Computed values

HSE06 on r2SCAN geometries predicts that a Ga atom (with a share of the trapped electrons; neighbours O at 1.92, 1.93, 1.97 and 2.11 Å; nearest metal Ga at 2.50 Å; 1.78 Å from the defect) at an O vacancy holding one H (charge -1; as H on metal; the missing O was bonded to 3 Ga; nearest metals Ga at 1.8 Å, Ga at 1.8 Å, Ga at 2.0 Å, Ga at 3.3 Å and Ga at 3.6 Å) in amorphous indium-gallium oxide (1:5 In:Ga) (remark: such values missed their lab check; a learned potential made the glass; metals trap two of the electrons, and in HSE06 such forms are almost never as stable as charge +1) has a ⁷¹Ga quadrupole coupling constant (C_Q) of 23.9 MHz and a η (EFG) of 0.78.
r²SCAN predicts that a Ga atom (bonded to 4 O; 3.56 Å from the defect) at an O vacancy with one H 2.6 Å away (charge -1; as H on metal; the missing O was bonded to 3 Ga; the metals nearest to the vacant site are Ga at 1.4 Å, Ga at 1.6 Å, Ga at 2.2 Å, Ga at 3.4 Å and Zn at 3.4 Å) in amorphous gallium-zinc oxide (2:1 Ga:Zn) (remark: such values missed their lab check; a learned potential made the glass; metals trap two of the electrons) has a ⁷¹Ga quadrupole coupling constant (C_Q) of -8.9 MHz and a η (EFG) of 0.17.
HSE06 on r2SCAN geometries gives a Ga atom (bonded to 5 O at 1.83 to 2.18 Å) in amorphous gallium-zinc oxide (5:1 Ga:Zn) (melt-quench model no. 4, without defects) (remark: such values missed their lab check; a learned potential made the glass) a ⁷¹Ga quadrupole coupling constant (C_Q) of -11.2 MHz.
r²SCAN predicts that a Ga atom (bonded to 4 O at 1.83 to 1.94 Å) in amorphous indium-gallium oxide (1:2 In:Ga) (melt-quench model no. 5, without defects) (remark: such values missed their lab check; a learned potential made the glass) has a ⁷¹Ga quadrupole coupling constant (C_Q) of -20.9 MHz and a η (EFG) of 0.88.
HSE06 on r2SCAN geometries gives a Ga atom (bonded to 4 O; 3.89 Å from the defect) at an O vacancy (charge 0; the missing O was bonded to 3 Ga; nearest metals Ga at 1.2 Å, Ga at 1.7 Å, Ga at 3.0 Å, Zn at 3.1 Å and Ga at 3.5 Å) in amorphous oxide with a metal composition of In:Ga:Zn = 1:4:1 (remark: such values missed their lab check; a learned potential made the glass) a ⁷¹Ga quadrupole coupling constant (C_Q) of -12.4 MHz.
LAK on r2SCAN geometries predicts that a Ga atom (bonded to 4 O; 2.39 Å from the defect) at an O vacancy holding two H (charge +2; as one H on metal and a hydroxyl; the missing O was bonded to 3 Ga; nearest metals Ga at 1.7 Å, Ga at 2.1 Å, Ga at 2.9 Å, Ga at 3.3 Å and Ga at 3.4 Å) in Ga2O3 (amorphous) (remark: such values missed their lab check; a learned potential made the glass) has a ⁷¹Ga quadrupole coupling constant (C_Q) of 32.1 MHz.
LAK on r2SCAN geometries gives a Ga atom (bonded to 4 O; 3.00 Å from the defect) (the lower in coupling of 2 such) at interstitial H (charge -1; as a hydroxyl; nearest metals Zn at 2.2 Å, Zn at 2.4 Å, Ga at 2.5 Å, Ga at 3.0 Å and Ga at 3.0 Å) in amorphous gallium-zinc oxide (1:1 Ga:Zn) (remark: such values missed their lab check; a learned potential made the glass; metals trap two of the electrons; includes a lasting rearrangement of the glass) a ⁷¹Ga quadrupole coupling constant (C_Q) of 14.0 MHz.